formula & symmetry & functional & bulk modulus [GPa] & expt. \\
\hline
dinickel silicide (Ni$_2$Si) & P-62m, #189 & r²SCAN & 216 & Ni2Si (orthorhombic Pbnm, Pnma): bulk modulus = 147 GPa (x-ray diffraction) \\
Mn$_4$Ge & C2/m, #12 & r²SCAN & 77 & - \\
YMoO$_3$ & Pnma, #62 & r²SCAN & 191 & - \\
CsInO$_2$ & R-3m, #166 & r²SCAN & 95 & - \\
Co3MnF12 & P-1 & r2SCAN+U & 33 & - \\
Li3Bi & P63/mmc & r2SCAN+rVV10 & 27 & - \\
SrNiIrO$_6$ & P-31c, #163 & r2SCAN+U & 112 & - \\
Zn$_7$Fe$_{22}$O$_{40}$ & Cm, #8 & r2SCAN+U & 170 & - \\
CrRu$_4$ & R-3m, #166 & r²SCAN & 264 & - \\
Pb4ZrTi3O12 & I4mm & r2SCAN+rVV10 & 107 & - \\
Ba$_3$Sc$_2$Ir$_2$O$_{12}$ & Pn-3m, #224 & r²SCAN & 156 & - \\
K$_4$Cr$_4$Te$_7$Se & R3m, #160 & r2SCAN+rVV10 & 41 & - \\
Zr$_4$MnBi$_2$ & I4/mcm, #140 & r²SCAN & 77 & - \\
GdRuO4 & P-1 & r²SCAN & 165 & - \\
Li3LaAs2 & P-3m1 & r2SCAN+rVV10 & 55 & - \\
Co$_2$Mo$_2$Te$_2$O$_{13}$ & P1, #1 & r2SCAN+U+rVV10 & 38 & - \\